DFT results

formula	symmetry	method	remark	mean atomic volume [A^3/atom]
BaF$_{6}$LiNi	C2, monoclinic	MACE-MPA-0 (machine-learned potential)	doubtful	15.5